At the rev-vdW-DF2 level, Ta(HN(CH3)2)(N(CH3)2)4N adsorbed on N-terminated ε-TaN(10-11) (remark: some starts fell apart, so it may be short-lived) shows a C-H bond length of the adsorbed species of 1.14 Å.